Computed values

With r²SCAN+rVV10, we obtain for ScHf2N3 (C2/m) a bulk modulus of 263 GPa.

With HSE06 hybrid DFT, we obtain for Ca3WO6 (P21/c) an electronic permittivity of 3.79, a lowest optical vibration at Γ of 77 cm⁻¹ and a highest vibration at Γ, with the longitudinal shift of 830 cm⁻¹.

With HSEsol, we obtain for BeHgTe2 (#122) (remark: without LO-TO splitting) a highest zone-center phonon frequency of 473 cm-1.

With r²SCAN, of the electrons alone, at long wavelengths, we obtain for CdAlAsSe (Pca21) a birefringence of 0.020 and a refractive index of 2.696.

With r²SCAN+U, we obtain for quadruple perovskite Fe4Cu3SmO12 a density of 6.23 g/cm³ and an energy above competing phases of 28 meV/atom.

With derived from HSE06, and from the Bethe-Salpeter equation (on r²SCAN's bands, from G0W0's gap), with any spin-orbit correction, we obtain for NaNdBr4 (P2/c) a photon energy of the first bright exciton, with its try's spin-orbit shift of 5.70 eV.

Calculations on yttrium(III) telluride (Y2Te3) (#70) with r2SCAN meta-GGA yield a lattice thermal conductivity along a at 300 K by the Boltzmann equation in r2SCAN of 2.60 W/(m K), a lattice thermal conductivity along b at 300 K by the Boltzmann equation in r2SCAN of 2.78 W/(m K), a lattice thermal conductivity along c at 300 K by the Boltzmann equation in r2SCAN of 2.54 W/(m K), a free path beyond which half of the heat is carried at 300 K by the Boltzmann equation in r2SCAN of 70.7 nm, a mean lattice thermal conductivity with one isotope of each element at 300 K by the Boltzmann equation in r2SCAN of 2.66 W/(m K) and a share of the heat-carrying phonons' scattering that is by four-phonon collisions at 300 K by the Boltzmann equation in r2SCAN of 5.1 %.

Calculations on HgIn4P4S (R3m) with r2SCAN meta-GGA yield a lattice thermal conductivity along a at 300 K by the Boltzmann equation in r2SCAN of 5.98 W/(m K), a lattice thermal conductivity along b at 300 K by the Boltzmann equation in r2SCAN of 5.98 W/(m K), a lattice thermal conductivity along c at 300 K by the Boltzmann equation in r2SCAN of 1.54 W/(m K), a free path beyond which half of the heat is carried at 300 K by the Boltzmann equation in r2SCAN of 26.3 nm, a mean lattice thermal conductivity with one isotope of each element at 300 K by the Boltzmann equation in r2SCAN of 4.51 W/(m K) and a share of the heat-carrying phonons' scattering that is by four-phonon collisions at 300 K by the Boltzmann equation in r2SCAN of 26.4 %.

Calculations on barium perchlorate (Ba(ClO4)2) (#70) with r2SCAN meta-GGA yield a shear modulus of 16 GPa and a Young's modulus of 41 GPa.

Calculations on ZnAgSr3 (#11) with r2SCAN meta-GGA yield a formation energy of -0.18 eV/atom.

Calculations on Au5Pt4 (#139) with vdW-DF-cx yield a formation energy of 0.04 eV/atom.

Calculations on Mg3ZnO4 (Pmn21) with r²SCAN+rVV10 yield a bulk modulus of 132 GPa.